[HSE06] diamond (carbon), Ag(C), charge -1, spin 1, about C3v symmetry, nucleus: C with 4 C at 1.54 to 1.57 Å, 2.93 Å from the atom with the most spin, mean of 6 alike: ¹³C Fermi contact term a = 4.16 MHz, b(¹³C) (where A∥ = a + 2b) = 0.63 MHz, Voronoi spin population of the atom = 0.009 electrons, s contribution to the site's PAW-sphere spin magnetisation = 0.001 electrons, spin-up minus spin-down p occupation in the atom's PAW sphere = 0.005 electrons
[r2SCAN on HSE06 geometries] 4H-silicon carbide (space group P6₃mc), Os(Si), 4H polytype, charge -1, spin 1/2, on the hexagonal site of Si, about Cs symmetry, nucleus: C with 3 Si at 1.83 to 1.84 Å and 1 Os at 2.06 Å, 2.06 Å from the atom with the most spin (remark: in a test radical the isotropic part was over 25% off the all-electron value): ¹³C Fermi contact term a = 11.3 MHz, b(¹³C) (where A∥ = a + 2b) = 5.77 MHz